Calculated properties

crystal, space group, case, method, electron affinity (EA) [eV]
Li₂O₄PbRb₂(010) surface, "C2/m, monoclinic", 6.9-Å-thick slab, DFT-LDA, 3.56
CeRbSe₂(112̄0) surface, "R3̄m, rhombohedral", 4.3-Å-thick slab, MS1, 2.66
GePtTe(010) surface, "Pca2₁, orthorhombic", 12.6-Å-thick slab, r²SCAN+rVV10, 5.07
Cd₄S₄TeZn(112̄0) surface, "R3m, rhombohedral", 4.1-Å-thick slab, HISS+SOC, 3.27
Ga₂InSb₃(110) surface, "Cmc2₁, orthorhombic", 13.0-Å-thick slab, HISS+SOC, 3.68
Na2Li2NpO5, Cm, "(010) surface, 6.7 Å film", DFT (r2SCAN), 2.44
F₃InTl(100) surface, "I4/mmm, tetragonal", 6.5-Å-thick slab, DFT (r2SCAN), 3.19
Ga2Al3As3Sb2, Imm2, "(100) surface, 8.3 Å film", DFT-LDA, 4.17
F₂I₂O₆Sn, "P2₁, monoclinic", "nanosheet, 1 monolayer", rVV10, 4.37
scheelite-type CsTcO4, I41/a, "(001) surface, 13.9 Å film", DFT-LDA, 3.93
BaBiK(112̄0) surface, "P6₃/mmc, hexagonal", 12.1-Å-thick slab, hybrid DFT (HSE06), 2.39
BaCaPb(101) surface, "P4/nmm, tetragonal", 8.9-Å-thick slab, N12-SX, 3.30
Sr2HfPbO6, P21/c, "(010) surface, 8.8 Å film", hybrid DFT (HSE06), 3.87
Br₆Li₂Pt, "P3̄1m, trigonal", "nanosheet, 3 layers thick", HSE06+D3, 4.86
Ca₄F₂O₃(110) surface, "C2/m, monoclinic", 12.6-Å-thick slab, DFT (r2SCAN), 1.24
Cu₂GeSSe₂(100) surface, "Cmc2₁, orthorhombic", 17.3-Å-thick slab, DFT (r2SCAN), 4.38
MgHgSe2, Pna21, "(100) surface, 3.7 Å film", TM, 3.70
Zn3Se2Te, P63mc, "(10-10) surface, 3.5 Å film", hybrid DFT (HSE06), 2.99
Al₅N₆Sc(101̄0) surface, "P31m, trigonal", 9.6-Å-thick slab, DFT (r2SCAN), 2.66
InGaWO6, P-421m, "(100) surface, 4.7 Å film", hybrid DFT (HSE06), 4.84
Al₂As₃Ga(010) surface, "Cmc2₁, orthorhombic", 10.4-Å-thick slab, DFT-LDA, 4.14
AsCdSbSn(010) surface, "Cc, monoclinic", 4.5-Å-thick slab, DFT (PBEsol), 4.19
InN₄Sc₃(100) surface, "I4/mmm, tetragonal", 4.5-Å-thick slab, hybrid DFT (HSE06), 2.19
Ba₂CuO₈P₂, -, "(001)-oriented slab, approximately 13 Å thick, with S on the outermost O sites", HISS, 5.55